Simulation summary

TaNbP2 in Pc by WC (remark: doubtful: it includes the strain energy of another functional's geometry) => ΔE_mix vs. I41md NbP and I41md TaP -1.449 meV per atom